Computed values

## monoclinic HfO2, Bi substituting for Hf (Bi_Hf), charge 0, spin 1/2, about C1 symmetry, nucleus: Hf with 7 O at 2.03 to 2.24 Å, 3.93 Å from the atom with the most spin
DD-PBE0 on HSE06 geometries results
remark: this charge is never the stable one; the isotropic part lacks core polarization
¹⁷⁷Hf Fermi contact hyperfine interaction: 5.39 MHz
¹⁷⁷Hf dipolar HFC A_dip (A∥ = A_iso + 2A_dip): 1.14 MHz

## α-quartz SiO2(0001) with 9.7 geminal SiOH/nm², band of the symmetric Si-O stretch of OH bonded to Si (2 modes per cell) at the reacting site before the step O-H* + HfCl4 → O-HfCl3* + HCl, 1.4 nm² supercell
DFT-PBEsol results
remark: not checked against measurements; less sure, as it couples to atoms that were held
IR intensity per cell from the dynamic dipole normal to the surface: 110 km/mol